Simulation summary

* tetragonal MgInAlSe4 [I-4], at 300 K: r2SCAN+rVV10 median free path (heat carriers) 96 nm, median speed (heat carriers) 2.0 km/s, median lifetime (heat carriers) 41 ps
* orthorhombic Nb2C [Pnma], Nb 3d core level, reference: niobium, in space group 229: r2SCAN binding energy from the Fermi level 203.11 eV, binding energy shift 0.81 eV, initial state part of the shift 0.65 eV, screening part of the shift 0.16 eV
* monoclinic Na2BeF4 [P21/c], CB electrons: HSE06 + spin-orbit coupling Seebeck coefficient at 300 K (doping 1e+18 per cm³) -433 μV/K, Seebeck coefficient at 300 K (doping 1e+19 per cm³) -240 μV/K, Seebeck coefficient at 300 K (doping 1e+20 per cm³) -83 μV/K
* rhombohedral Y2CS [R-3m]: r2SCAN highest polar longitudinal frequency 535 cm-1
* Cu2HfSe3 [C2/m], electrons: HSE06 + spin-orbit coupling highest power factor over relaxation time (300 K) 6.9 ×10¹⁰ W/(m K² s), highest power factor over relaxation time (600 K) 18 ×10¹⁰ W/(m K² s), highest power factor over relaxation time (900 K) 27 ×10¹⁰ W/(m K² s)
* trigonal SrZnPdF6 [P312], at 300 K: r2SCAN lattice thermal conductivity within one 100 nm grain (a) 2.3 W/(m K), lattice thermal conductivity within one 100 nm grain (b) 2.3 W/(m K), lattice thermal conductivity within one 100 nm grain (c) 2.0 W/(m K)
* monoclinic SnNb2O6 [C2/c]: r2SCAN mean linear thermal expansion (1000 K) 7.0 ppm/K, mean linear thermal expansion (1300 K) 7.1 ppm/K
* monoclinic Mg5CoO6 [C2/m]: r2SCAN+U and HSE06 strongest infrared line 397 cm-1, strongest infrared line's intensity 2139 km/mol, total infrared intensity 7174 km/mol, highest polar longitudinal frequency 700 cm-1